DyIr2BeSi (P4/nmm) | DFT-PBE | formation energy -0.90 eV per atom
Ag2BaS2 (I4/mmm) | r2SCAN+rVV10 | formation energy -1.05 eV per atom
Fe2Ga3 (P4/m, No. 83) | DFT-r2SCAN | formation energy 0.04 eV per atom
USi (Pnma) | DFT-r2SCAN | formation energy -0.36 eV per atom [observed: formation enthalpy = -80.3 kJ/mol, or -0.416 eV/atom (orthorhombic)]